First-principles data

transition-state theory on RPBE with r²SCAN+rVV10's prefactor gives a single copper adatom on Al(111) whose surface layer is a quarter Mg (remark: not checked against measurements; the added element's arrangement is assumed; the prefactor is assumed, and may be tenfold off) an atomic exchange rate per path, adatom with surface atom, at 25 °C of 3.1e+07 s⁻¹, an atomic exchange rate per path, adatom with surface atom, at 100 °C of 3.2e+08 s⁻¹, an atomic exchange rate per path, adatom with surface atom, at 250 °C of 4.7e+09 s⁻¹ and an atomic exchange rate per path, adatom with surface atom, at 400 °C of 2.1e+10 s⁻¹.
transition-state theory on r²SCAN+rVV10 with RPBE's prefactor gives a single Sn adatom on Fe(100) (remark: this method missed its lab check on barriers; the prefactor is assumed, and may be tenfold off) an atomic exchange rate per path, adatom with surface atom, at 25 °C of 1.2e-06 s⁻¹, an atomic exchange rate per path, adatom with surface atom, at 100 °C of 0.0057 s⁻¹, an atomic exchange rate per path, adatom with surface atom, at 250 °C of 89 s⁻¹ and an atomic exchange rate per path, adatom with surface atom, at 400 °C of 19000 s⁻¹.
transition-state theory on RPBE with r²SCAN+rVV10's prefactor predicts that an isolated Ti adatom on Ag(110) (remark: the same calculation in r2SCAN+rVV10 missed its lab check on barriers; the adatom is metastable, as it's lower once it enters or rearranges the surface; the prefactor is assumed, and may be tenfold off; only a scale, as the barrier is under 3 kT) has an atomic exchange rate per path, adatom with surface atom, at 250 °C of 3.4e+11 s⁻¹ and an atomic exchange rate per path, adatom with surface atom, at 400 °C of 6.1e+11 s⁻¹.
transition-state theory on RPBE with r²SCAN+rVV10's prefactor predicts that an isolated Pb adatom on Pt(100) (remark: the same calculation in r2SCAN+rVV10 missed its lab check on barriers; the prefactor is assumed, and may be tenfold off) has an atomic exchange rate per path, adatom with surface atom, at 25 °C of 0.016 s⁻¹, an atomic exchange rate per path, adatom with surface atom, at 100 °C of 10 s⁻¹, an atomic exchange rate per path, adatom with surface atom, at 250 °C of 16000 s⁻¹ and an atomic exchange rate per path, adatom with surface atom, at 400 °C of 980000 s⁻¹.
transition-state theory on PBEsol with r²SCAN+rVV10's prefactor gives a single Ta adatom on Cu(110) under 3% of biaxial compression (remark: not checked against measurements; the adatom is metastable, as it's lower once it enters or rearranges the surface; the adatom is partly embedded, or the surface buckles under it; the prefactor is assumed, and may be tenfold off) an atomic exchange rate per path, adatom with surface atom, at 25 °C of 6e+09 s⁻¹, an atomic exchange rate per path, adatom with surface atom, at 100 °C of 2.4e+10 s⁻¹, an atomic exchange rate per path, adatom with surface atom, at 250 °C of 1.1e+11 s⁻¹ and an atomic exchange rate per path, adatom with surface atom, at 400 °C of 2.6e+11 s⁻¹.
transition-state theory on PBEsol with r²SCAN+rVV10's prefactor gives a single ruthenium adatom on Ta(110) whose surface layer is a quarter Pb (remark: not checked against measurements; the added element's arrangement is assumed; the prefactor is assumed, and may be tenfold off) an atomic exchange rate per path, adatom with surface atom, at 25 °C of 0.0078 s⁻¹, an atomic exchange rate per path, adatom with surface atom, at 100 °C of 6.4 s⁻¹, an atomic exchange rate per path, adatom with surface atom, at 250 °C of 14000 s⁻¹ and an atomic exchange rate per path, adatom with surface atom, at 400 °C of 950000 s⁻¹.